Calculated properties

LAK on r²SCAN geometries predicts that an O atom (bonded to 1 In, 1 Ga and 2 Zn; 2.82 Å from the defect) at interstitial H (charge +1; as a hydroxyl; nearest metals Ga at 2.6 Å, Ga at 2.6 Å, In at 2.7 Å, Zn at 2.8 Å and Ga at 2.8 Å) in amorphous In-Ga-Zn oxide (In:Ga:Zn = 2:3:1) (remark: such values missed their lab check; a learned potential made the glass; includes a lasting rearrangement of the glass) has a ¹⁷O quadrupolar coupling constant C_Q of 2.18 MHz.
LAK on r²SCAN geometries predicts that an O atom (bonded to 1 In, 1 Ga and 1 Zn; 2.53 Å from the defect) at interstitial H (charge -1; as H on metal; nearest metals In at 1.9 Å, In at 1.9 Å, Ga at 3.2 Å, Ga at 3.3 Å and Ga at 3.3 Å) in amorphous indium gallium zinc oxide with an atomic ratio of In:Ga:Zn = 3:1:1 (remark: such values missed their lab check; a learned potential made the glass; usually not the lowest form at this charge) has a ¹⁷O quadrupolar coupling constant C_Q of 4.21 MHz.
LAK on r²SCAN geometries predicts that an O atom (bonded to 2 In, 1 Ga and 1 Zn; 3.37 Å from the defect) at interstitial H (charge -1; as a hydroxyl; nearest metals Ga at 2.6 Å, In at 2.7 Å, In at 2.7 Å, Zn at 2.8 Å and Zn at 2.8 Å) in amorphous indium gallium zinc oxide with an atomic ratio of In:Ga:Zn = 3:1:2 (remark: such values missed their lab check; a learned potential made the glass; metals trap two of the electrons, and in HSE06 such forms are almost never as stable as charge +1; includes a lasting rearrangement of the glass) has a ¹⁷O quadrupolar coupling constant C_Q of 1.97 MHz.
r²SCAN gives an O atom (bonded to 2 In and 1 Zn; 2.96 Å from the defect) at an O vacancy (charge 0; the missing O was bonded to 2 In, 1 Ga and 1 Zn; nearest metals Zn at 1.5 Å, Ga at 1.6 Å, In at 2.7 Å, In at 2.7 Å and Zn at 3.2 Å) in amorphous indium gallium zinc oxide with an atomic ratio of In:Ga:Zn = 2:1:2 (remark: such values missed their lab check; a learned potential made the glass) a ¹⁷O quadrupolar coupling constant C_Q of 5.93 MHz and an electric-field-gradient (EFG) asymmetry η of 0.48.
r²SCAN predicts that an O atom (bonded to 2 Ga and 1 Zn; 2.80 Å from the defect) at an O vacancy holding one H (charge +1; as H on metal; the missing O was bonded to 2 Ga and 2 Zn; nearest metals Ga at 1.8 Å, Ga at 1.9 Å, Zn at 2.5 Å, Zn at 2.7 Å and Zn at 3.3 Å) in amorphous indium gallium zinc oxide with an atomic ratio of In:Ga:Zn = 1:1:4 (remark: such values missed their lab check; a learned potential made the glass; includes a lasting rearrangement of the glass) has a ¹⁷O quadrupolar coupling constant C_Q of 5.80 MHz and an electric-field-gradient (EFG) asymmetry η of 0.07.
LAK on r²SCAN geometries gives an O atom (bonded to 3 Ga; 2.78 Å from the defect) at an O vacancy (charge +2; the missing O was bonded to 3 Ga; nearest metals Ga at 2.2 Å, Ga at 2.5 Å, Ga at 2.6 Å, Ga at 3.1 Å and Zn at 3.1 Å) in amorphous Ga-Zn oxide (Ga:Zn = 5:1) (remark: such values missed their lab check; a learned potential made the glass) a ¹⁷O quadrupolar coupling constant C_Q of 4.08 MHz.
LAK on r²SCAN geometries gives an O atom (bonded to 2 In and 2 Zn; 2.71 Å from the defect) at an O vacancy holding one H (charge -1; as H on metal; the missing O was bonded to 5 Zn; nearest metals Zn at 1.8 Å, Zn at 1.9 Å, Zn at 2.1 Å, Zn at 2.2 Å and Zn at 2.3 Å) in amorphous ternary oxide containing indium and zinc in a mole ratio of 1 to 2 (remark: such values missed their lab check; a learned potential made the glass; it may ionize in a larger cell; metals trap two of the electrons, and in HSE06 such forms are almost never as stable as charge +1) a ¹⁷O quadrupolar coupling constant C_Q of 3.28 MHz.
LAK on r²SCAN geometries predicts that an O atom (bonded to 2 In and 1 Ga; 3.98 Å from the defect) at interstitial H (charge -1; as H on metal; nearest metals In at 1.8 Å, Ga at 2.5 Å, Zn at 2.7 Å, In at 3.0 Å and Ga at 3.1 Å) in amorphous indium gallium zinc oxide with an atomic ratio of In:Ga:Zn = 3:2:1 (remark: such values missed their lab check; a learned potential made the glass; usually not the lowest form at this charge) has a ¹⁷O quadrupolar coupling constant C_Q of 3.28 MHz.
HSE06 on r²SCAN geometries predicts that an O atom (bonded to 3 In and 1 Ga; 3.91 Å from the defect) at an O vacancy with one H 2.7 Å away (charge -1; as H on metal; the missing O was bonded to 1 In, 1 Ga and 1 Zn; the metals nearest to the vacant site are In at 1.3 Å, Ga at 1.6 Å, Zn at 2.7 Å, In at 3.1 Å and Ga at 3.4 Å) in a-InGaZnO4 (cooling rate 270 K/ps) (remark: such values missed their lab check; a learned potential made the glass; metals trap two of the electrons, and in HSE06 such forms are almost never as stable as charge +1) has a ¹⁷O quadrupolar coupling constant C_Q of -1.57 MHz.
HSE06 on r²SCAN geometries predicts that an O atom (bonded to 4 Zn; 2.96 Å from the defect) at interstitial H (charge -1; as a hydroxyl; nearest metals Zn at 2.4 Å, Zn at 2.4 Å, Zn at 2.5 Å, Zn at 2.6 Å and Zn at 2.6 Å) in amorphous ternary oxide containing indium and zinc in a mole ratio of 1 to 5 (remark: such values missed their lab check; a learned potential made the glass; it may ionize in a larger cell; metals trap two of the electrons, and in HSE06 such forms are almost never as stable as charge +1; includes a lasting rearrangement of the glass) has a ¹⁷O quadrupolar coupling constant C_Q of -2.28 MHz.
r²SCAN predicts that an O atom (bonded to 3 Ga; 2.68 Å from the defect) at an O vacancy holding one H (charge -1; as H on metal; the missing O was bonded to 1 Ga and 3 Zn; nearest metals Zn at 1.8 Å, Zn at 1.9 Å, Zn at 1.9 Å, Ga at 2.3 Å and Zn at 3.2 Å) in amorphous ternary oxide containing gallium and zinc in a mole ratio of 1 to 2 (remark: such values missed their lab check; a learned potential made the glass; metals trap two of the electrons, and in HSE06 such forms are almost never as stable as charge +1) has a ¹⁷O quadrupolar coupling constant C_Q of 5.64 MHz and an electric-field-gradient (EFG) asymmetry η of 0.24.
HSE06 on r²SCAN geometries predicts that an O atom (bonded to 3 Ga; 1.99 Å from the defect) at interstitial H (charge -1; as a hydroxyl; nearest metals Ga at 2.4 Å, Ga at 2.5 Å, Ga at 2.7 Å, Ga at 2.9 Å and Ga at 3.2 Å) in amorphous Ga2O3 (a-Ga2O3) (remark: such values missed their lab check; a learned potential made the glass; metals trap two of the electrons; includes a lasting rearrangement of the glass; the sign means little, as η is near 1) has a ¹⁷O quadrupolar coupling constant C_Q of -4.33 MHz.
LAK on r²SCAN geometries gives an O atom (bonded to 1 In and 2 Ga; 3.57 Å from the defect) at interstitial H (charge -1; as a hydroxyl; nearest metals In at 2.4 Å, Ga at 2.4 Å, Ga at 2.5 Å, Ga at 2.8 Å and Ga at 3.1 Å) in amorphous ternary oxide containing indium and gallium in a mole ratio of 1 to 1 (remark: such values missed their lab check; a learned potential made the glass; it may ionize in a larger cell; metals trap two of the electrons, and in HSE06 such forms are almost never as stable as charge +1) a ¹⁷O quadrupolar coupling constant C_Q of 4.76 MHz.
LAK on r²SCAN geometries predicts that an O atom (bonded to 4 In; 3.56 Å from the defect) at interstitial H (charge -1; as a hydroxyl; nearest metals In at 2.6 Å, In at 2.7 Å, In at 2.8 Å, In at 3.5 Å and In at 3.6 Å) in amorphous In2O3 (a-In2O3) (remark: such values missed their lab check; a learned potential made the glass; the structure isn't a minimum in HSE06; it may ionize in a larger cell; metals trap two of the electrons, and in HSE06 such forms are almost never as stable as charge +1; includes a lasting rearrangement of the glass) has a ¹⁷O quadrupolar coupling constant C_Q of 2.41 MHz.
r²SCAN predicts that an O atom (bonded to 1 In, 1 Ga and 1 Zn; to 1 In, 1 Ga and 2 Zn without the defect; 2.94 Å from the defect) at an O vacancy holding one H (charge -1; as H on metal; the missing O was bonded to 2 Ga and 1 Zn; nearest metals Ga at 1.6 Å, Zn at 1.7 Å, Ga at 1.9 Å, Ga at 2.9 Å and Zn at 3.4 Å) in amorphous indium gallium zinc oxide with an atomic ratio of In:Ga:Zn = 1:3:2 (remark: such values missed their lab check; a learned potential made the glass; it may ionize in a larger cell; metals trap two of the electrons, and in HSE06 such forms are almost never as stable as charge +1) has a ¹⁷O quadrupolar coupling constant C_Q of 5.62 MHz and an electric-field-gradient (EFG) asymmetry η of 0.47.
r²SCAN gives an O atom (bonded to 3 In and 1 Zn; 3.10 Å from the defect) at an O vacancy (charge 0; the missing O was bonded to 4 In; nearest metals In at 1.8 Å, In at 2.1 Å, In at 2.2 Å, In at 2.8 Å and In at 3.5 Å) in amorphous indium gallium zinc oxide with an atomic ratio of In:Ga:Zn = 4:1:1 (remark: such values missed their lab check; a learned potential made the glass; includes a lasting rearrangement of the glass) a ¹⁷O quadrupolar coupling constant C_Q of -2.68 MHz and an electric-field-gradient (EFG) asymmetry η of 0.20.
HSE06 on r²SCAN geometries gives an O atom (bonded to 4 Zn; 3.93 Å from the defect) at interstitial H (charge -1; as a hydroxyl; nearest metals Zn at 2.3 Å, Zn at 2.4 Å, Zn at 2.5 Å, Ga at 2.5 Å and Zn at 2.7 Å) in amorphous ternary oxide containing gallium and zinc in a mole ratio of 1 to 5 (remark: such values missed their lab check; a learned potential made the glass; metals trap two of the electrons, and in HSE06 such forms are almost never as stable as charge +1; includes a lasting rearrangement of the glass) a ¹⁷O quadrupolar coupling constant C_Q of -1.84 MHz.
HSE06 on r²SCAN geometries gives an O atom (bonded to 4 Zn; 3.17 Å from the defect) at an O vacancy holding one H (charge -1; as H on metal; the missing O was bonded to 3 In and 1 Zn; nearest metals Zn at 1.8 Å, In at 1.9 Å, Zn at 2.0 Å, In at 2.8 Å and In at 3.7 Å) in amorphous ternary oxide containing indium and zinc in a mole ratio of 1 to 3 (remark: such values missed their lab check; a learned potential made the glass; it may ionize in a larger cell; metals trap two of the electrons, and in HSE06 such forms are almost never as stable as charge +1; includes a lasting rearrangement of the glass) a ¹⁷O quadrupolar coupling constant C_Q of 1.91 MHz.
r²SCAN predicts that an O atom (bonded to 2 In and 2 Zn; 3.04 Å from the defect) at an O vacancy (charge +2; the missing O was bonded to 4 Zn; nearest metals Zn at 2.5 Å, Zn at 2.6 Å, Zn at 2.6 Å, Zn at 2.9 Å and Zn at 3.0 Å) in amorphous indium gallium zinc oxide with an atomic ratio of In:Ga:Zn = 5:1:6 (remark: such values missed their lab check; a learned potential made the glass) has a ¹⁷O quadrupolar coupling constant C_Q of -2.07 MHz and an electric-field-gradient (EFG) asymmetry η of 0.72.
LAK on r²SCAN geometries predicts that an O atom (bonded to 2 In and 2 Zn at 1.96 to 2.22 Å) in amorphous In-Zn oxide (In:Zn = 1:1) (defect-free, quenched sample 5) (remark: such values missed their lab check; a learned potential made the glass) has a ¹⁷O quadrupolar coupling constant C_Q of 3.58 MHz.
r²SCAN predicts that an O atom (bonded to 2 In and 2 Ga; to 1 In and 2 Ga without the defect; 2.94 Å from the defect) at an O vacancy holding one H (charge +1; as H on metal; the missing O was bonded to 2 In and 2 Ga; nearest metals Ga at 1.8 Å, Ga at 2.6 Å, In at 2.7 Å, Ga at 3.5 Å and Ga at 3.5 Å) in amorphous ternary oxide containing indium and gallium in a mole ratio of 2 to 1 (remark: such values missed their lab check; a learned potential made the glass; includes a lasting rearrangement of the glass) has a ¹⁷O quadrupolar coupling constant C_Q of -2.17 MHz and an electric-field-gradient (EFG) asymmetry η of 0.61.
LAK on r²SCAN geometries gives an O atom (bonded to 4 In at 2.08 to 2.25 Å) in amorphous ternary oxide containing indium and zinc in a mole ratio of 2 to 1 (melt-quench model no. 8, without defects) (remark: such values missed their lab check; a learned potential made the glass) a ¹⁷O quadrupolar coupling constant C_Q of -1.72 MHz.
HSE06 on r²SCAN geometries gives an O atom (bonded to 4 In; 3.51 Å from the defect) at interstitial H (charge -1; as a hydroxyl; nearest metals In at 2.6 Å, In at 2.7 Å, In at 2.7 Å, In at 3.0 Å and In at 3.1 Å) in amorphous ternary oxide containing indium and zinc in a mole ratio of 5 to 1 (remark: such values missed their lab check; a learned potential made the glass; it may ionize in a larger cell; metals trap two of the electrons, and in HSE06 such forms are almost never as stable as charge +1; includes a lasting rearrangement of the glass) a ¹⁷O quadrupolar coupling constant C_Q of -2.58 MHz.
r²SCAN with semicore states predicts that an O atom (bonded to 1 Ga and 2 Zn at 1.88 to 1.96 Å) in amorphous Ga-Zn oxide (Ga:Zn = 1:1) (defect-free, quenched sample 4) (remark: such values missed their lab check; a learned potential made the glass) has a ¹⁷O quadrupolar coupling constant C_Q of 4.57 MHz.
LAK on r²SCAN geometries gives an O atom (bonded to 1 In and 3 Ga at 2.03 to 2.15 Å) in amorphous indium gallium zinc oxide with an atomic ratio of In:Ga:Zn = 1:2:1 (melt-quench model no. 7, without defects) (remark: such values missed their lab check; a learned potential made the glass) a ¹⁷O quadrupolar coupling constant C_Q of 2.22 MHz.
r²SCAN predicts that an O atom (bonded to 2 Ga and 1 Zn; 3.02 Å from the defect) at interstitial H (charge +1; as a hydroxyl; nearest metals Ga at 2.4 Å, Ga at 2.5 Å, Zn at 2.5 Å, Ga at 2.6 Å and Ga at 3.4 Å) in amorphous ternary oxide containing gallium and zinc in a mole ratio of 2 to 1 (remark: such values missed their lab check; a learned potential made the glass; includes a lasting rearrangement of the glass) has a ¹⁷O quadrupolar coupling constant C_Q of 4.44 MHz and an electric-field-gradient (EFG) asymmetry η of 0.44.
HSE06 on r²SCAN geometries predicts that an O atom (bonded to 3 Ga and 1 Zn; to 3 Ga without the defect; 3.30 Å from the defect) at interstitial H (charge +1; as a hydroxyl; nearest metals Ga at 2.4 Å, Zn at 2.5 Å, Ga at 3.1 Å, Ga at 3.2 Å and Ga at 3.3 Å) in amorphous indium gallium zinc oxide with an atomic ratio of In:Ga:Zn = 1:4:1 (remark: such values missed their lab check; a learned potential made the glass; includes a lasting rearrangement of the glass) has a ¹⁷O quadrupolar coupling constant C_Q of 3.89 MHz.
HSE06 on r²SCAN geometries gives an O atom (bonded to 1 In and 3 Zn; 2.76 Å from the defect) at interstitial H (charge -1; as a hydroxyl; nearest metals Ga at 2.5 Å, Zn at 2.5 Å, In at 3.0 Å, In at 3.0 Å and Ga at 3.0 Å) in amorphous indium gallium zinc oxide with an atomic ratio of In:Ga:Zn = 1:3:6 (remark: such values missed their lab check; a learned potential made the glass; it may ionize in a larger cell; metals trap two of the electrons, and in HSE06 such forms are almost never as stable as charge +1) a ¹⁷O quadrupolar coupling constant C_Q of -2.31 MHz.
HSE06 on r²SCAN geometries predicts that an O atom (bonded to 3 In and 1 Zn; 3.30 Å from the defect) at interstitial H (charge +1; as a hydroxyl; nearest metals Zn at 2.5 Å, In at 2.8 Å, In at 2.9 Å, In at 3.0 Å and In at 3.0 Å) in amorphous In-Ga-Zn oxide (In:Ga:Zn = 10:1:1) (remark: such values missed their lab check; a learned potential made the glass; the structure isn't a minimum in HSE06; includes a lasting rearrangement of the glass) has a ¹⁷O quadrupolar coupling constant C_Q of 2.04 MHz.
HSE06 on r²SCAN geometries gives an O atom (bonded to 2 In and 2 Zn; 3.38 Å from the defect) at an O vacancy (charge 0; the missing O was bonded to 4 In; nearest metals In at 1.8 Å, In at 1.9 Å, In at 1.9 Å, In at 3.6 Å and In at 3.7 Å) in amorphous In-Ga-Zn oxide (In:Ga:Zn = 5:1:3) (remark: such values missed their lab check; a learned potential made the glass; the sign means little, as η is near 1) a ¹⁷O quadrupolar coupling constant C_Q of -1.38 MHz.